First-principles data

AsP₂SbSe₆ in Cm, monoclinic | vdW-DF-cx | magnetization M 0.00 μB/atom
Cl₆NaTa in P4₂/m, tetragonal | r2SCAN+rVV10 | magnetization M 0.00 μB/atom
La₂STe₂ in Ibam, orthorhombic | PBE | magnetization M 0.00 μB/atom
Bi in I4₁/acd, tetragonal | r2SCAN+rVV10 | magnetization M 0.00 μB/atom
MnS₄V₂ in Fdd2, orthorhombic | r2SCAN+rVV10 | magnetization M 0.01 μB/atom
AuPdSn₈ in C222, orthorhombic | r2SCAN | magnetization M 0.00 μB/atom
Ba₄Cu₃O₁₂Sb in R3̄m, rhombohedral | r2SCAN | magnetization M 0.00 μB/atom
CoFe₃Si₄ in R3, rhombohedral | PBE | magnetization M 0.32 μB/atom
ZrNiGe in Pnma | PBE | magnetization M 0.00 μB/atom
Co₃O₄ in Fd3̄m, cubic | r2SCAN+U+rVV10 | magnetization M 0.00 μB/atom
BiCaCu in P6₃/mmc, hexagonal | r2SCAN | magnetization M 0.00 μB/atom
SrEuZr2O6 in R32 | r2SCAN+rVV10 | magnetization M 0.70 μB/atom
AsLiMg in F4̄3m, cubic | PBEsol | magnetization M 0.00 μB/atom
ReTe₂ in P1̄, triclinic | r2SCAN+rVV10 | magnetization M 0.00 μB/atom
Fe₄Rh₃Ru in P4/mmm, tetragonal | r2SCAN | magnetization M 2.26 μB/atom
Au₃Gd in Fm3̄m, cubic | PBE | magnetization M 1.76 μB/atom